compound	theory	result
platinum diarsenide (100) deposited on indium phosphide (100)	r2SCAN+rVV10	shortest interatomic distance across the interface 2.37 Å
rhodium(001)/yttrium orthoaluminate (100)	r2SCAN+rVV10	equilibrium interface separation d_eq 1.85 Å